Simulation summary

| formula | system | method | remark | result |
|---|---|---|---|---|
| hydrogenated amorphous silicon carbon nitride (SiCN:H) with 21 at.% H (model composition Si46N32C26H28) | reaction Si-H + HCl → Si-Cl + H2 of one molecule with one Si-H bond, search over bonds of this kind, lowest result | rev-vdW-DF2 on r2SCAN+rVV10 geometries | barely checked against measurements; the glass is a bond-switching model; this glass's gap and easiest reactions may be those of defects; probably about 0.2 eV too low, to judge by coupled cluster on molecules | transition-state energy (relative to the free gas and the empty glass) 0.70 eV |
| amorphous phase of TeO2 | reaction Te-O + NH3 → Te-NH2 + H-O of one molecule with one Te-O bond, at one 1.84 Å bond picked for a low transition state, with the attacked Te bonded to 4 O, and the leaving O to 1 Te | rev-vdW-DF2 on r2SCAN+rVV10 geometries | barely checked against measurements; a learned potential made the glass; probably about 0.2 eV too low, to judge by coupled cluster on molecules; the attacked bond doesn't fully break | transition-state energy (relative to the free gas and the empty glass) 1.04 eV; activation barrier (from the molecule's lowest state beside the bond) 0.74 eV |